Simulation summary

Calculations on TiCl₄* → TiCl₃* + Cl* on Si-terminated C54-TiSi₂(111) with 5.9 I/nm² preadsorbed (1.36 nm² cell) with harmonic transition-state theory on RPBE//rev-vdW-DF2 (remark: the layer has a lower arrangement that the search missed; any barrier to entering the layer is left out; only an estimate, as no saddle converged; may be too fast, as any rise to the separated fragments isn't counted) yield a log10 of the reaction probability per collision from the gas (300 °C, if the layer doesn't block it) of -14.5.

Calculations on the dissociation of adsorbed (CH₃)₃CNH₂ to adsorbed CH₃C(CH₂)(CH₃)NH₂ and H on Rh(111) with 1.9 preadsorbed acetylacetonate ligands per nm² (1.57 nm² cell, acac: acetylacetonate) with harmonic transition-state theory on RPBE//rev-vdW-DF2 (remark: any barrier to entering the layer is left out; may be too fast, as any rise to the separated fragments isn't counted) yield a log10 of the reaction probability per collision from the gas (300 °C, if the layer doesn't block it) of -14.0.

Calculations on the reaction Mo(PhEt)2* → Mo(PhEt)* + PhEt* on Mo(321) precovered with 5.4 CO per nm² (1.67 nm² cell, PhEt: ethylbenzene) with harmonic transition-state theory on rev-vdW-DF2 (remark: this method missed its lab check on clean surfaces' barriers; may be too fast, as any rise to the separated fragments isn't counted) yield a log10 of the reaction probability per collision from the gas (300 °C, if the layer doesn't block it) of 0.0.

With harmonic transition-state theory on r2SCAN+rVV10//rev-vdW-DF2, we obtain for the surface reaction (CH₃)₃CNH₂_ads → CH₃C(CH₂)(CH₃)NH₂_ads + H_ads on Ru(0001) with 2.9 × 10¹⁴ cm⁻² of preadsorbed PF₃ (1.02 nm² cell) (remark: the same calculation in rev-vdW-DF2 missed its lab check on clean surfaces' barriers; any barrier to entering the layer is left out; may be too fast, as any rise to the separated fragments isn't counted) a log10 of the reaction probability per collision from the gas (300 °C, if the layer doesn't block it) of 0.0.